DFT results

SrSb₂HfO₆ (R3, rhombohedral); MACE-MPA-0 (machine-learned potential); bulk modulus: 45 GPa
Ta-Nb compound Ta₄Nb₃ (P6/mmm, hexagonal); PET-OMAD-S (machine-learned potential); shear modulus (Hill average): 44.07 GPa; Young's modulus (Hill average): 121.8 GPa; elastic constant C11: 243.3 GPa; elastic constant C12: 147.6 GPa; elastic constant C13: 125.0 GPa; elastic constant C33: 267.6 GPa
Sr-Ag compound Sr₄Ag (Pm3̄m, cubic); PET-OMat-S (machine-learned potential) (remark: without LO-TO splitting); top optical phonon: 139 cm-1
GeSi3 (P2/m); r²SCAN; mean distance from Ge to its 4 nearest neighbours: 2.404 Å
CdZn3Se2Te2 (R3m), +2.25% uniaxial strain along [11-20]; r²SCAN; lowest optical phonon at the zone centre (negative if imaginary): 28.21 cm⁻¹
Sr-Au compound SrAu₅ (F4̄3m, cubic); AM05 (remark: doubtful: it includes the strain energy of another functional's geometry); energy of formation: -0.37 eV/atom
Y-Cu-Al compound YCuAl₂ (Cmcm, orthorhombic); LDA; density of states within about 0.2 eV of the Fermi level: 0.407 states/eV per atom
Zn₃Cd₂S₄Se (I4̄m2, tetragonal); r²SCAN; volume: 22.3 Å³/atom